First-principles data

## Y2MgRhO6 [P21/c]
r2SCAN results
Rh-site Vzz: -17.7 ×10²¹ V/m²
EFG asymmetry parameter η at the Rh site: 0.13

## Y2SiB3 [Fmmm]
r2SCAN results
Si-site Vzz: -1.46 ×10²¹ V/m²
EFG asymmetry parameter η at the Si site: 0.27

## KOsH2Br8 [P-1]
r²SCAN+rVV10 results
K-site Vzz: -1.54 ×10²¹ V/m²
EFG asymmetry parameter η at the K site: 0.33
magnitude of the K quadrupole coupling constant: 2.25 MHz
highest nuclear quadrupole resonance frequency of potassium: 1.15 MHz
H-site Vzz: 1.51 ×10²¹ V/m²
EFG asymmetry parameter η at the H site: 0.02

## CaLaAuSi3 [Fmmm]
r2SCAN results
Ca-site Vzz: -1.06 ×10²¹ V/m²
EFG asymmetry parameter η at the Ca site: 0.59
magnitude of the Ca quadrupole coupling constant: 1.05 MHz
highest nuclear quadrupole resonance frequency of calcium: 0.216 MHz
La-site Vzz: 3.05 ×10²¹ V/m²
EFG asymmetry parameter η at the La site: 0.71

## SrZn2Al3 [P6/mmm]
r2SCAN results
Sr-site Vzz: 1.57 ×10²¹ V/m²
EFG asymmetry parameter η at the Sr site: 0.00
magnitude of the Sr quadrupole coupling constant: 11.6 MHz
highest nuclear quadrupole resonance frequency of strontium: 1.93 MHz
Zn-site Vzz: -4.37 ×10²¹ V/m²
EFG asymmetry parameter η at the Zn site: 0.00

## Ba2AcSbO6 [R-3]
r2SCAN results
Sb-site Vzz: 0.087 ×10²¹ V/m²
EFG asymmetry parameter η at the Sb site: 0.00
magnitude of the Sb quadrupole coupling constant: 1.15 MHz
highest nuclear quadrupole resonance frequency of antimony: 0.344 MHz
O-site Vzz: 6.21 ×10²¹ V/m²
EFG asymmetry parameter η at the O site: 0.25

## cubic perovskite rubidium zinc fluoride [Pm-3m]
r2SCAN results
Rb-site Vzz: 0.00 ×10²¹ V/m²
Zn-site Vzz: 0.00 ×10²¹ V/m²
F-site Vzz: 10.1 ×10²¹ V/m²
EFG asymmetry parameter η at the F site: 0.00

## Cs10Te4Se [I4/m]
r²SCAN+rVV10 results
Te-site Vzz: 0.44 ×10²¹ V/m²
EFG asymmetry parameter η at the Te site: 0.89
Se-site Vzz: 0.058 ×10²¹ V/m²
EFG asymmetry parameter η at the Se site: 0.00